{"formula": "Eu3Cu2Zn2P4", "sg": "P-3m1", "case": "neutral P-on-Zn antisite, 33-atom cell", "xc": "PBEsol", "average nearest-neighbor outward relaxation at the defect site [Å]": 0.073, "displacement d_max of the most displaced host atom [Å]": 0.089}
{"formula": "Ga₈AgMg₂", "sg": "P4/mmm", "case": "neutral missing gallium atom (v_Ga) (site 2 of 3), 33-atom cell", "xc": "r2SCAN", "average nearest-neighbor outward relaxation at the defect site [Å]": -0.046, "displacement d_max of the most displaced host atom [Å]": 0.221}
{"formula": "In₂PdHf₆", "sg": "P-62m", "case": "neutral hafnium antisite on the indium site (Hf_In), 27-atom cell", "xc": "r2SCAN", "average nearest-neighbor outward relaxation at the defect site [Å]": -0.013, "displacement d_max of the most displaced host atom [Å]": 0.056}
{"formula": "V₂Ti₃C₅", "sg": "C2/m", "case": "neutral vanadium antisite on the titanium site (site 2 of 2), 30-atom cell", "xc": "r2SCAN", "average nearest-neighbor outward relaxation at the defect site [Å]": -0.029, "displacement d_max of the most displaced host atom [Å]": 0.032}
{"formula": "ordered BaMg₀.₇₅Zn₀.₂₅", "sg": "P4/mmm", "case": "neutral zinc antisite on the magnesium site (Zn_Mg) (next to 8 Ba and 6 Mg), 32-atom cell", "xc": "r2SCAN", "average nearest-neighbor outward relaxation at the defect site [Å]": -0.060, "displacement d_max of the most displaced host atom [Å]": 0.127}
{"formula": "InAlPAs", "sg": "R3m", "case": "neutral Al-on-As antisite (next to 3 Al and 1 In), 32-atom cell", "xc": "r2SCAN", "average nearest-neighbor outward relaxation at the defect site [Å]": 0.067, "displacement d_max of the most displaced host atom [Å]": 0.104}
{"formula": "Ni₄Ti₅P₄", "sg": "P-1", "case": "neutral missing titanium atom (v_Ti) (11-fold site), 26-atom cell", "xc": "r2SCAN", "average nearest-neighbor outward relaxation at the defect site [Å]": -0.011, "displacement d_max of the most displaced host atom [Å]": 0.054}
{"formula": "NiPt₆Co₂", "sg": "Fmmm", "case": "neutral cobalt antisite on the platinum site (Co_Pt) (next to 2 Co, 2 Ni and 8 Pt), 27-atom cell", "xc": "r2SCAN", "average nearest-neighbor outward relaxation at the defect site [Å]": -0.044, "displacement d_max of the most displaced host atom [Å]": 0.095}